| formula | case | theory | remark | result |
|---|---|---|---|---|
| polar o-phase (Pca21) HfO2 (101) film with 8 layers of metal ions and vacuum on both sides | P along c, adsorption of 1 NH2⁻ on the P+ surface and 1 H⁺ on the P− surface per 36 Å² | r2SCAN+rVV10 | the same calculation in HSE06 missed its lab check; sensitive to the arrangement of H; the k-mesh can miss a band edge | IE from the bulk valence band edge (P⁺ face) 6.51 eV; ionisation energy I from bulk E_v at the surface with negative bound charge 6.15 eV |
| a free-standing (110) film of 6 cation layers cut from tetragonal (P42/nmc) Hf0.5Zr0.5O2 | indexed on a 3.6 × 3.6 × 5.2 Å cell, Hf and Zr in alternate planes, with 1 × (O replaced by NH) on each face per 26 Å² cell | HSE06 on r2SCAN+rVV10 geometries | this method missed its lab check; it may have no barrier to the lower form; sensitive to the arrangement of H; only metastable; the k-mesh can miss a band edge | average bulk-referenced IP of the two surfaces 7.71 eV |
| a free-standing (110) film of 2 cation layers cut from tetragonal (P42/nmc) ZrO2 | indexed on a 3.6 × 3.6 × 5.2 Å cell, bare, held to its symmetry | HSE06 on r2SCAN+rVV10 geometries | not checked against measurements; keeps its phase only while its symmetry is held; the k-mesh can miss a band edge | IP (average of both sides) 6.76 eV; electron affinity E_vac − E_C (avg. of both sides) 3.29 eV; theoretical bandgap (counting any surface states) 3.5 eV |